DFT results

| crystal | space group | system | functional | remark | principal ¹⁷⁷Hf hyperfine value (smallest in size) [MHz] | principal ¹⁷⁷Hf hyperfine value (middle in size) [MHz] | principal ¹⁷⁷Hf hyperfine value (largest in size) [MHz] |
|---|---|---|---|---|---|---|---|
| o-HfO2 | #29 | magnesium–magnesium defect pair (Mg_Hf–Mg_Hf), charge -1, spin 1/2, about C1 symmetry, nucleus: Hf with 7 O at 2.06 to 2.28 Å, 4.14 Å from the atom with the most spin | HSE06 hybrid DFT | this charge is never the stable one; the electron may be partly the host's own; the isotropic part lacks core polarization | 0.94 | 0.98 | 2.20 |